## ZrSeTe (I212121), +1% uniaxial strain along [010], other dimensions held
PBEsol results
median energy of the optical transitions: 3.223 eV
energy relative to the unstrained cell: 0.239 meV/atom
uniaxial stress, positive in tension: 0.255 GPa

## 2H-AgAlO$_{2}$
r2SCAN results
median energy of the optical transitions: 5.377 eV

## Ga$_{2}$PN (Amm2)
r2SCAN results
median energy of the optical transitions: 4.340 eV

## Rb3CoH6 (Fm-3m), -1.2% biaxial strain in the (111) plane
HSE06+BSE results
median energy of the optical transitions: 7.450 eV

## Li$_{4}$CdN$_{2}$ (C2/m), +1.2% isotropic strain within the (0001) plane
MN15-L results
median energy of the optical transitions: 3.884 eV

## scheelite LuVO$_{4}$
r2SCAN results
median energy of the optical transitions: 6.867 eV

## NaCuIn2Se4 (Fmm2)
r2SCAN results
median energy of the optical transitions: 4.285 eV

## ScSiIO$_{6}$ (P312)
LDA results
median energy of the optical transitions: 4.744 eV

## Sn3GeTe4 (P2/c), +3% uniaxial strain along [001], other dimensions held
r2SCAN results
median energy of the optical transitions: 1.626 eV
energy relative to the unstrained cell: 6.185 meV/atom
uniaxial stress, positive in tension: 2.133 GPa

## KBiSn$_{2}$O$_{6}$ (R3), lattice parameters set to KBiTi$_{2}$O$_{6}$ values
r2SCAN results
median energy of the optical transitions: 8.204 eV

## BaZrF$_{6}$ (Fm$\bar{3}$m), -1.5% isotropic strain within the (110) plane
r2SCAN results
median energy of the optical transitions: 12.61 eV
energy relative to the unstrained cell: 2.851 meV/atom
mean in-plane stress, positive in tension: -1.053 GPa

## CuAlSe$_{2}$ (P6$_{3}$/mmc)
MN15-L results
median energy of the optical transitions: 5.923 eV

## PbSnMgTe3 (C2/m), C2 order with 57% unlike pairs
M11 results
remark: doubtful: a label or description may not fit the structure that was computed
median energy of the optical transitions: 6.829 eV

## 2H-WTe2 (P63/mmc), at 1 GPa
LDA results
median energy of the optical transitions: 3.305 eV

## BaSrNH (P6$_{3}$mc), lattice parameters set to BaCaNH values
PBEsol results
median energy of the optical transitions: 4.208 eV

## rhombohedral ScKC2O6 (R-3, no. 148)
PBEsol results
median energy of the optical transitions: 9.372 eV

## SrMgZnSb2 (Cmc21)
r2SCAN results
median energy of the optical transitions: 3.260 eV

## Bi$_{4}$Ge$_{3}$O$_{12}$ (I4/mmm), +4.5% [110] uniaxial strain, lateral dimensions fixed
rev-vdW-DF2 results
median energy of the optical transitions: 5.848 eV
energy relative to the unstrained cell: 19.22 meV/atom
uniaxial stress, positive in tension: 11.12 GPa

## Mg2SnSiN4 (I-42m), -0.5% uniaxial strain along [001]
PBEsol results
median energy of the optical transitions: 6.774 eV
energy relative to the unstrained cell: 0.160 meV/atom
uniaxial stress, positive in tension: -0.785 GPa

## Kr (Fm$\bar{3}$m)
rev-vdW-DF2 results
median energy of the optical transitions: 12.37 eV
energy relative to the hcp structure: 0.02 meV/atom

## PICl$_{6}$ (P$\bar{4}$2$_{1}$m), 4 GPa
rev-vdW-DF2 results
median energy of the optical transitions: 6.473 eV

## ZnN$_{4}$H$_{8}$Cl$_{2}$ (C2/m)
r2SCAN results
median energy of the optical transitions: 10.74 eV

## rhombohedral AgBiSe2 (R-3m), at 6 GPa
MN12-L results
median energy of the optical transitions: 2.666 eV

## AgYF$_{4}$ (P4/mmm)
r2SCAN results
median energy of the optical transitions: 12.14 eV